Simulation summary

- rhombohedral Cd₃Zn₂SeTe₄ (R3m), neutral vacancy on the tellurium sublattice (site 3 of 4), 40-atom cell, from the pure elements: MACE-MPA-0 (machine-learned potential) E_form 2.79 eV
- cubic NiAl₇ (Fm-3m), neutral vacancy on the aluminum sublattice (next to 12 Al), 64-atom cell, Al-rich: DFT (PBEsol) E_form 0.58 eV
- trigonal K₃BiAs₆Se₁₂ (P-3), neutral selenium self-interstitial, 44-atom cell, from the pure elements: DFT (PBEsol) E_form 0.64 eV
- monoclinic Sn₅Ge₈C (Cm), neutral vacancy on the germanium sublattice (site 7 of 8), 42-atom cell, from the pure elements: DFT (PBEsol) E_form 1.24 eV
- trigonal Ta₂WMoS₈ (P3m1), neutral sulfur on the tungsten site, 48-atom cell, from the pure elements: rVV10 E_form 5.59 eV
- Ta2Nb4As3P3 (C2), neutral P-on-As antisite (next to 4 Nb and 2 Ta), 36-atom cell, from the pure elements: r2SCAN+rVV10 (remark: doubtful: it includes the strain energy of another functional's geometry) E_form -0.61 eV
- TaNi4Cu (F-43m), neutral C interstitial, 24-atom cell, from the pure elements: r2SCAN+SOC (remark: doubtful: it includes the strain energy of another functional's geometry) E_form 2.15 eV
- tetragonal InBi₃Te₄ (I4/mmm), neutral vacancy on the tellurium sublattice (next to 4 Bi and 2 In), 40-atom cell, from the pure elements: LAK (remark: doubtful: it includes the strain energy of another functional's geometry) E_form -0.36 eV